When the band of the bend of OH bonded to Si (2 modes per cell) at the reacting site before the step O-HfI3* + NH3 → O-HfI2(NH2)* + HI (earlier: HfI4 binds at O-H and loses I as HI) on OH-terminated α-cristobalite SiO₂(101) with 4.9 single Si-OH groups per nm² (1.6 nm² cell) is calculated with r²SCAN+rVV10 (remark: such values missed their lab check in r2SCAN+rVV10), the intensity-weighted ⟨ν̃_harm⟩ is 877 cm⁻¹.